Simulation summary

compound, case, method, remark, result
amorphous InGaZnO4 (cooled at 3 K/ps), "In atom (bonded to 5 O; 3.90 Å from the defect) at an O vacancy holding two H (charge 0; as two H on metals; the missing O was bonded to 1 In, 1 Ga and 2 Zn; nearest metals Ga at 1.9 Å, Zn at 2.2 Å, In at 2.4 Å, Zn at 2.5 Å and Ga at 3.5 Å)", r²SCAN, "such values missed their lab check, which had only other elements; a learned potential made the glass", quadrupole coupling C_Q of ¹¹⁵In -222 MHz; field-gradient asymmetry η 0.82
amorphous InGaO_x (In/Ga = 1/1), "In atom (bonded to 6 O at 2.02 to 2.47 Å), pristine, quenched model 1", HSE06 on r²SCAN geometries, "such values missed their lab check, which had only other elements; a learned potential made the glass", quadrupole coupling C_Q of ¹¹⁵In -298 MHz